GeP3 (germanium triphosphide) [R-3m]
functional: PBE
magnetization M: 0.00 μB per atom

LaMo2Si2C [P4/mmm]
functional: r²SCAN
computed bandgap: 0.00 eV

AlSbSiO6 [P312]
functional: r²SCAN
volume per atom: 9.1 A^3/atom

YPaO4 [R-3m], gap: HSE06
functional: the Bethe-Salpeter equation (on r2SCAN's bands)
S1 exciton binding energy (BSE): 0.849 eV
energy offset ΔE of the lowest optically bright exciton from the lowest singlet state: 377 meV
total oscillator strength f_tot of the first bright exciton: 0.70 per nm³
oscillator strength f of the lowest-energy bright exciton, maximized over light polarization: 1.0 per nm³
singlet–triplet exchange splitting of the lowest exciton: 283.0 meV